Calculated properties

With optB88-vdW, we obtain for Nb in Fddd a DOS within ~0.2 eV of E_F of 1.131 states/eV per atom and an average electron speed at the Fermi level of 5.559 10⁵ m/s.
Calculations on Pt3SnGe2 in P6/mmm, hexagonal (in the unit cell of SnCo3Ge2) with r2SCAN yield a computed electronic band gap of 0.0 eV.
Calculations on HgCd3STe3 in R3m, rhombohedral with TASK yield a computed min. direct gap of 0.818 eV.
With r2SCAN+rVV10+SOC, we obtain for Pb3SeTe2 in Immm, orthorhombic a mean atomic volume of 32 A^3/atom.
With evGW@r2SCAN, we obtain for SiBr4 in I-42m a computed min. direct gap of 8.393 eV.
With r2SCAN, we obtain for ScPdZn in Cmcm a mean atomic volume of 17 A^3/atom.
With rVV10, we obtain for La3HF2Cl6 in Cm, monoclinic (remark: doubtful) a m_h* (harmonic average over directions) of 4.239 m_e.
With r2SCAN, we obtain for Ca4TeSF4 in C2/m, monoclinic (in the unit cell of Ca4SeSF4) a lowest Γ-point phonon frequency excluding acoustic modes (imaginary reported as negative) of 95.03 cm-1, an average ε_∞ of 3.606 and a zero-frequency electronic refractive index (directional average) of 1.899.
Calculations on Al3As2Bi in Imm2 with PBEsol yield a m_h* (harmonic average over directions) of 0.348 m_e, a G_H of 33.05 GPa, an E_Hill of 83.90 GPa, a ν_H of 0.269 and a longitudinal sound velocity v_l (polycrystalline) of 4.684 km/s.
With LDA, we obtain for CSi5 in Imm2 a DOS within ~0.2 eV of E_F of 0.065 states/eV per atom.
With HSE06, we obtain for CsLi3Cl4 in Cmmm a computed electronic band gap of 5.7 eV.
With r2SCAN, we obtain for GaRh2Ta in I4/mmm, tetragonal (in the unit cell of HfRh2Ga) (remark: doubtful) a Drude plasma energy ħω_p averaged over directions of 3.323 eV, an ω_p (basal plane) of 2.477 eV and a basal-plane ρλ of 23.75 10⁻¹⁶ Ω m².
With HSE06, we obtain for ZnPtSr2N in P4/mmm, tetragonal a DOS within ~0.4 eV of E_F of 0.523 states/eV per atom and a maximum zone-centre phonon frequency ω_max of the modelled cell of 885.4 cm-1.
With PBEsol, we obtain for WSi5C6 in P3m1, trigonal a formation energy per atom of -0.1 eV/atom.
With r2SCAN, we obtain for SnFeCo2 in P4/mmm, tetragonal a formation energy per atom of 0.0 eV/atom.
With PBEsol, we obtain for Sc4S in R-3m (at 2 GPa) a DOS within ~0.2 eV of E_F of 1.285 states/eV per atom.